HISS gives a nanosheet of Cu₂MoBr₆ a calculated HOMO-LUMO gap of 1.275 eV and a largest on-site spin moment of 1.687 μ_B. PBEsol predicts that the (010) surface of Pd4CuSn (C2/m) (12.9 Å film) (remark: doubtful) has a density of states within about 0.2 eV of the Fermi energy of 0.421 states/eV per atom. LDA gives a neutral Si vacancy (5-fold site) in MgNiSi₃ (I4mm) (pure-element reservoirs, 25-atom supercell) (remark: doubtful: it includes the strain energy of another functional's geometry) an E_form of 1.5 eV. BEEF-vdW predicts that a nanosheet of YBiO₂I₂ (P4mm) (1 layer thick) (remark: doubtful) has an EA of 4.6 eV.